Simulation summary

Q: What does LC-ωPBE-D3(BJ)/SMD//B3LYP-D4 give for the aqueous oxidation of the In-P bond of In(OH)2(H2O)-PH2 (a cluster model of InP) by H2O2 (1 further explicit water, etchant at 1 mol/L, multistep oxidation) (remark: this method missed its lab check; in ωB97M-V/SMD it lies below a neighboring minimum, so is no barrier from that side; includes the metal's uptake of water; the metal may hold too few waters)?
A: The Gibbs energy of the third transition state relative to the separated reactants (2 H transfers, 25 °C) is -306.6 kJ/mol.

Q: What does r²SCAN-D4/SMD//B3LYP-D4 give for the aqueous cleavage of the Si-Si bond of Si(SiH3)(OH)2-SiH3 (a cluster model of silicon) by HF (6 further explicit waters, etchant at 1 mol/L, associative path) (remark: this method missed its lab check; in ωB97M-V/SMD it lies below a neighboring minimum, so is no barrier from that side)?
A: The Gibbs energy of the third transition state relative to the separated reactants (H transfer, 25 °C) is 32.6 kJ/mol.

Task: estimate the ωB97M-V/C-PCM//B3LYP-D4 result for the wet-etch step in which aqueous NH$_{2}$O⁻ breaks the SiF$_{2}$-Si bond on a Si(100)-like edge of the H-capped Si10 cage (3 further explicit waters, etchant at 1 mol/L, associative path) (remark: this method missed its lab check; in ωB97M-V/SMD it lies below a neighboring minimum, so is no barrier from that side).
Answer: Gibbs energy of the third transition state relative to the separated reactants (H transfer, 25 °C) -33.9 kJ/mol

Task: estimate the ωB97M-V/C-PCM//B3LYP-D4 result for the aqueous cleavage of the Si-Si bond of SiF3-Si(SiH3)2GeH3 (a cluster model of SiGe) by F⁻ (3 further explicit waters, etchant at 1 mol/L, associative path) (remark: this method missed its lab check; the vibrations don't confirm a saddle).
Answer: Gibbs energy of the third transition state relative to the separated reactants (Si-Si breaks, 25 °C) 8.2 kJ/mol

Q: What does LC-ωPBE-D3(BJ)/SMD//B3LYP-D4 give for the aqueous etch step in which water, assisted by H$_{3}$PO$_{4}$, cleaves the Si-Si bond of the Si cluster model SiH(SiH$_{3}$)F-SiH$_{3}$ (3 further explicit waters, etchant at 1 mol/L, associative path) (remark: this method missed its lab check; in ωB97M-V/SMD it lies below a neighboring minimum, so is no barrier from that side)?
A: The Gibbs energy of the third transition state relative to the separated reactants (3 H transfers, 25 °C) is 108.6 kJ/mol.

Task: estimate the ωB97M-V/C-PCM//B3LYP-D4 result for the aqueous cleavage of the Si-N bond of Si(SiH3)3-NHSiH3 (a cluster model of silicon-rich nitride) by F⁻ (3 further explicit waters, etchant at 1 mol/L, associative path) (remark: this method missed its lab check; the vibrations don't confirm a saddle).
Answer: Gibbs energy of the third transition state relative to the separated reactants (Si-N breaks, 25 °C) 79.0 kJ/mol

Q: What does ωB97M-V/C-PCM//B3LYP-D4 give for the aqueous cleavage of the Si-Ge bond of Si(GeH3)(OH)2-GeH3 (a cluster model of SiGe) by water (6 further explicit waters, in pure water, associative path) (remark: this method missed its lab check; in ωB97M-V/SMD it lies below a neighboring minimum, so is no barrier from that side)?
A: The Gibbs energy of the third transition state relative to the separated reactants (H transfer, 25 °C) is 41.9 kJ/mol.

Q: What does LC-ωPBE-D3(BJ)/SMD//B3LYP-D4 give for Si–N bond rupture upon H$_{3}$PO$_{4}$ attack on the silicon nitride model compound SiF$_{3}$-NHSiH$_{3}$ in aqueous media (2 further explicit waters, etchant at 1 mol/L, associative path) (remark: this method missed its lab check; no saddle was found, so a constrained structure stands in for it)?
A: The Gibbs energy of the third transition state relative to the separated reactants (Si-N breaks, 25 °C) is 15.4 kJ/mol.

Task: estimate the r²SCAN-D4/SMD//B3LYP-D4 result for aqueous-phase scission of the silicon–oxygen bond in SiF$_{3}$-OSi(OH)$_{3}$ (a molecular model for SiO$_{2}$) by the F⁻ ion (6 further explicit waters, etchant at 1 mol/L, associative path) (remark: this method missed its lab check; in ωB97M-V/SMD it lies below a neighboring minimum, so is no barrier from that side).
Answer: Gibbs energy of the third transition state relative to the separated reactants (H transfer, 25 °C) -40.1 kJ/mol and Gibbs energy of the fourth transition state relative to the separated reactants (H transfer, 25 °C) -35.8 kJ/mol

Q: What does r²SCAN-D4/SMD//B3LYP-D4 give for the aqueous oxidation of the Ge-Si bond of GeHF2-SiH3 (a cluster model of SiGe) by H2O2 (3 further explicit waters, etchant at 1 mol/L, multistep oxidation) (remark: this method missed its lab check)?
A: The Gibbs energy of the third transition state relative to the separated reactants (Ge-O forms, O-O breaks and 2 H transfers, 25 °C) is 41.9 kJ/mol.

Q: What does LC-ωPBE-D3(BJ)/SMD//B3LYP-D4 give for the Si–Si bond-breaking reaction of NH$_{4}$⁺/F⁻ with SiHF$_{2}$-SiH$_{3}$, a cluster model for silicon, in water (3 further explicit waters, etchant at 1 mol/L, its parts already together, associative path) (remark: this method missed its lab check; in ωB97M-V/SMD it lies below a neighboring minimum, so is no barrier from that side)?
A: The Gibbs energy of the third transition state relative to the separated reactants (2 H transfers, 25 °C) is 47.9 kJ/mol.

Task: estimate the r²SCAN-D4/SMD//B3LYP-D4 result for the hydrolysis of the Si-Si bond in Si(SiH$_{3}$)F$_{2}$-SiH$_{3}$ (a cluster model of silicon) in aqueous solution (6 further explicit waters, in pure water, associative path) (remark: this method missed its lab check; in ωB97M-V/SMD it lies below a neighboring minimum, so is no barrier from that side).
Answer: Gibbs energy of the third transition state relative to the separated reactants (2 H transfers, 25 °C) 49.9 kJ/mol